[PBEsol on rescaled r2SCAN geometries] Ru2Al3 (space group I4/mmm), S trapped at a vacancy of Ru (remark: not checked against measurements): common logarithm of the vacancy content per matrix atom that puts half of the S in S–vacancy complexes at 100 °C = -45.8, common logarithm of the vacancy content per matrix atom that puts half of the S in S–vacancy complexes at 400 °C = -25.7, common logarithm of the vacancy content per matrix atom that puts half of the S in S–vacancy complexes at 800 °C = -16.4
[RPBE] cobalt (space group Fm-3m, No. 225), S at a vacancy trap site, FM (remark: not checked against measurements; it has a very soft mode at the vacancy, so its vibrations are rough): common logarithm of the vacancy content per matrix atom that puts half of the S in S–vacancy complexes at 100 °C = -38.5, common logarithm of the vacancy content per matrix atom that puts half of the S in S–vacancy complexes at 400 °C = -22.5, common logarithm of the vacancy content per matrix atom that puts half of the S in S–vacancy complexes at 800 °C = -15.2